{"formula": "MoTaS3Te", "sg": "P3m1", "case": "neutral tantalum vacancy, supercell of 24 atoms", "xc": "DFT-LDA", "density of states within about 0.4 eV of the Fermi level [states/eV per atom]": 0.363}